Q: What does rev-vdW-DF2 give for the band of the rock of CH3 bonded to N (the higher in wavenumber of 2 such; 3 modes per cell) at the reacting site after the step N-H* + Hf(NMe2)4 → N-Hf(NMe2)3* + HNMe2 on β-Si3N4(0001) with 6.0 NH2 and 6.0 NH per nm² (1.5 nm² cell) (remark: not checked against measurements; the product may have lower forms)?
A: The out-of-plane IR intensity per cell is 14 km/mol.

Task: estimate the PBEsol result for an SnS-type monolayer of SnSiS$_{2}$ (Si and S above, Sn and S below) (relaxed from a polar start) (remark: not checked against measurements; another form is lower than the polar one).
Answer: lattice parameter in the armchair direction 4.431 angstrom, lattice constant along the zigzag (ZZ) axis 3.611 angstrom, thickness measured from the bottom atomic plane to the top atomic plane 2.70 angstrom, polar shift of the metal sublattice along the armchair direction 0.533 angstrom and electrostatic potential difference (top vacuum minus bottom vacuum) -1.063 V

Q: What does TASK on r2SCAN geometries give for InP (F-43m) with Al on 6.25% of the In sites (1.2×10²¹ cm⁻³) (periodic array of neutral dopants, at the undoped r2SCAN+rVV10 lattice, no spin-orbit coupling) (remark: the same calculation in HSE06 missed its lab check)?
A: The calculated change in the gap between the host-like VBM and CBM on doping is 0.078 eV.

Task: estimate the r2SCAN ΔSCF on r2SCAN+rVV10 geometries result for a C atom (bonded to 3 H and N; C-N 1.49 Å) of intact adsorbed HNMe2 on F/AlN(0001) at θ = 0.75 F per surface Al (coverage 1.00 per nm²) (remark: not checked against measurements; the slab has an unscreened polarization field; a bond of the surface opens).
Answer: C 1s BE shift from C bonded to 3 H and N in gas-phase Me2NH 0.30 eV, initial-state part of the C 1s shift (relative to C bonded to 3 H and N in gaseous HNMe2) 1.88 eV and final-state (screening) part of the C 1s shift (relative to C bonded to 3 H and N in gaseous HNMe2) -1.58 eV

Task: estimate the rev-vdW-DF2 result for the reaction AlH2(acac)* → AlH(acac)* + H* on Al-terminated Ni2Al3(10-11) (acac: acetylacetonate) (remark: this method puts whole depositions too far uphill; a bond is so stretched that an adsorbate may be little more than its pieces).
Answer: ΔE$_{rxn}$ (species adsorbed separately) -0.01 eV

Task: estimate the rev-vdW-DF2 result for the reaction Co(iPr-dad)2* → Co(CH3CH(CH3)NCHCNCH(CH3)CH3)(iPr-dad)* + H* on Si-terminated CoSi2(111) precovered with 6.1 Co per nm² (1.49 nm² cell, iPr-dad: 1,4-diisopropyl-1,4-diazabutadiene).
Answer: carbon-hydrogen distance in the activated complex (bond being broken) 1.55 angstrom, absolute value of the transition-state imaginary frequency, frozen slab 734 cm-1, Bader charge on the adsorbate in the transition state (net) -0.57 e and zero-point vibrational energy correction to the forward reaction barrier -0.11 eV

Q: What does LAK on r2SCAN geometries give for an O atom (bonded to 1 Ga and 2 Zn at 1.85 to 1.93 Å) in gallium zinc oxide (amorphous, 1 Ga per 1 Zn) (defect-free, quenched sample 3) (remark: such values missed their lab check; a learned potential made the glass)?
A: The ¹⁷O quadrupole coupling C_Q (eQV_zz/h) is 4.56 MHz.

Q: What does PBEsol on HSE06 geometries give for the Sr$_{Ga}$ defect in monoclinic Ga$_{2}$O$_{3}$ (charge +1, spin 1, on the Ga site with 6 O at a mean 2.00 Å, about Cs symmetry, nucleus: Sr with 7 O at 2.25 to 2.87 Å, part of the defect, 2.39 Å from the atom with the most spin) (remark: a lower, rearranged state exists; the isotropic part lacks core polarization)?
A: The isotropic HFC of ⁸⁷Sr is -1.91 MHz and the ⁸⁷Sr anisotropic hyperfine coupling b (A∥ = a + 2b) is -2.63 MHz.

Task: estimate the r²SCAN result for a Zn atom (bonded to 4 O; 3.88 Å from the defect) at an O vacancy with one H 2.2 Å away (charge -1; as H on metal; the missing O was bonded to 2 Ga and 1 Zn; the metals nearest to the vacant site are Ga at 1.6 Å, Ga at 1.6 Å, Zn at 2.1 Å, Ga at 3.2 Å and Zn at 3.4 Å) in amorphous InGaZnO$_{4}$ quenched at 3 K/ps (remark: not checked against measurements; a learned potential made the glass; metals trap two of the electrons, and in HSE06 such forms are almost never as stable as charge +1; without the cell's charged background, about 0.2 eV higher per unit of positive charge; with the core hole its sign may differ).
Answer: initial-state Zn 1s core-level shift (CLS) from the mean Zn binding energy in the defect-free film -0.56 eV and initial-state chemical shift of the Zn 1s XPS binding energy from the same atom's defect-free value -0.19 eV

Q: What does rev-vdW-DF2 on r2SCAN+rVV10 geometries give for the reaction Si-O + HCl → Si-Cl + H-O of one molecule with one Si-O bond in densified glassy SiO$_{2}$ (at one 1.65 Å bond picked for a low transition state, with the attacked Si bonded to 4 O, and the leaving O to 2 Si at an angle of 116° to the bond) (remark: the same calculation in r2SCAN+rVV10 missed its lab check on reaction energies; the glass is a bond-switching model)?
A: The reaction energy ΔE referenced to the isolated molecule and the bare glass, negative if favorable is 0.65 eV.

Q: What does HISS give for V$_{In}$–Mg$_{In}$ in c-In$_{2}$O$_{3}$ (on the In site with 6 O neighbours at a mean 2.18 Å and the In site with 6 O neighbours at a mean 2.19 Å, net spin 3 μB at charge +1 and 2 μB at charge 0) (remark: the same atoms are lower as another defect; such values missed their lab check)?
A: The ΔE$_{rel}$ at q = +1, initial geometry q = 0 is 1.18 eV, the Huang–Rhys factor in charge state +1, starting from the geometry of charge state 0 is 37, the effective vibrational energy ħΩ of the charge +1 state along the +1/0 configuration coordinate is 28 meV, the ΔE$_{rel}$ at q = 0, initial geometry q = +1 is 1.25 eV, the Huang–Rhys factor in charge state 0, starting from the geometry of charge state +1 is 36 and the effective vibrational energy ħΩ of the charge 0 state along the +1/0 configuration coordinate is 31 meV.

Q: What does r2SCAN-D4//ωB97X-D3(BJ) give for the gas-phase protolysis PtHF5 + H2 → PtH2F4 + HF (remark: the same calculation in ωB97M-V missed its lab check on transition metals' reaction enthalpies; a species has a lower, rearranged form; strong spin-orbit coupling is left out)?
A: The enthalpy change from reactants to products at 298 K is -354.6 kJ mol⁻¹.

Task: estimate the B3LYP-D4/C-PCM with no outer waters result for [Ce(C$_{2}$O$_{4}$)$_{2}$(OH)(H$_{2}$O)$_{2}$]2- in aqueous media (distorted capped trigonal prismatic, doublet, ligand bound by 4 carboxyl O; ligand, in any protonation state: oxalate).
Answer: bond distance from cerium to the nearest carboxyl oxygen of the ligand 2.459 angstrom, length of the longest cerium–carboxyl oxygen bond 2.479 angstrom, d(Ce–OH) 2.317 angstrom, shortest Ce–O$_{w}$ bond distance 2.643 angstrom and maximum Ce–O distance to coordinated water 2.907 angstrom

Q: What does HSE06 give for Mg$_{Zr}$–C$_{O}$ in baddeleyite (ZrO$_{2}$) (charge 0, spin 1, on the O site with 3 Zr at a mean 2.09 Å, about C1 symmetry, nucleus: Zr with 6 O at 2.04 to 2.32 Å and 1 C at 2.52 Å, 2.52 Å from the atom with the most spin) (remark: the isotropic part is numerically unsure by about 3 MHz; the isotropic part lacks core polarization)?
A: The isotropic hyperfine parameter a for zirconium-91 is -30.5 MHz.

Task: estimate the RPBE//rev-vdW-DF2 result for the reaction NH3* + I* → NH2* + HI* on W(110) (remark: a lower path, on which other bonds change too, may exist).
Answer: activation energy E$_{a}$ (reference: reactants adsorbed separately) 2.18 eV

Task: estimate the PBEsol result for the band of the O-H stretch of OH bonded to two Al (one mode per cell) at the reacting site after the step O-H* + O-Hf(OH)3* → (O)2Hf(OH)2* + H2O (earlier: HfCl4 binds at O-H and loses Cl as HCl, then H2O replaces the grafted group's Cl with OH, releasing HCl (three times)) on hydroxylated α-Al2O3(0001), with 15.3 bridging OH per nm² (1.4 nm² cell) (remark: such values missed their lab check in r2SCAN+rVV10; the product may have lower forms).
Answer: harmonic wavenumber 3673 cm-1